Calculated properties

Fe2B3 in P6_3/mmc, #194, nickel on the iron site (NiFe), dopant: Ni, 6.25% by TM → density of electronic states g(E) within roughly 0.4 eV on either side of the Fermi level 0.382 states/eV per atom
In2AuNi2 in P3m1, #156, copper on the nickel site (CuNi) (next to 6 Au, 2 In and 3 Ni), substitution level 1/12 by PBEsol → density of electronic states g(E) within roughly 0.4 eV on either side of the Fermi level 0.532 states/eV per atom
Rh2MoMg in P4/mmm, #123, indium on the magnesium site (InMg), substitution level 1/8 by PBEsol → density of electronic states g(E) within roughly 0.4 eV on either side of the Fermi level 0.636 states/eV per atom
MnGdSi in P4/nmm, #129, germanium on the silicon site (GeSi), substitution level 1/8 by HSE06 → density of electronic states g(E) within roughly 0.4 eV on either side of the Fermi level 0.458 states/eV per atom, spin polarization near the Fermi level -21.24 %, M_tot per cell 91.18 Bohr magnetons, largest local spin magnetic moment μ_spin 7.331 Bohr magnetons